First-principles data

- ZrO2:Sr (Pca2₁, 3.12% cation-site substitution, 1.56% of O sites vacant for charge balance), (001) layer biaxially strained by -1%, one Zr31SrO63 quasirandom cell, no configurational averaging: LDA (remark: not checked against measurements) mean static permittivity (at fixed strain) 24.1, static permittivity normal to the film (at fixed strain) 26.6, mean optical permittivity 5.43, static permittivity along the long axis a (at fixed strain) 20.6, static permittivity along b (at fixed strain) 25.0, static permittivity along the polar axis c (at fixed strain) 26.6
- monoclinic (P21/c) ZrO2 with Ga on 6.25% and Sc on 6.25% of cation sites and compensating vacancies on 3.12% of O sites, fully relaxed, single Zr28Ga2Sc2O62 SQS: LDA mean static permittivity (at fixed strain) 19.2, lowest principal static permittivity (at fixed strain) 16.5, middle principal static permittivity (at fixed strain) 19.9, highest principal static permittivity (at fixed strain) 21.3
- tetragonal P42/nmc ZrO2 with Nd substituting 18.8% of the cation sites and charge-compensating vacancies on 4.69% of the O sites, fully relaxed, single Zr26Nd6O61 SQS: PBEsol (remark: the same calculation in r2SCAN+rVV10 missed its lab check; the tetragonal cell is distorted, and is tetragonal only on average; nearer to cubic than to tetragonal) mean static permittivity (at fixed strain) 34.4, lowest principal static permittivity (at fixed strain) 30.5, middle principal static permittivity (at fixed strain) 34.3, highest principal static permittivity (at fixed strain) 38.3
- tetragonal P42/nmc Hf0.5Zr0.5O2 with C substituting 6.25% of the cations, fully relaxed, single Hf15Zr15C2O64 SQS: LDA (remark: the same calculation in r2SCAN+rVV10 missed its lab check; the tetragonal cell is distorted, and is tetragonal only on average) mean static permittivity (at fixed strain) 27.1, lowest principal static permittivity (at fixed strain) 22.5, middle principal static permittivity (at fixed strain) 27.7, highest principal static permittivity (at fixed strain) 31.3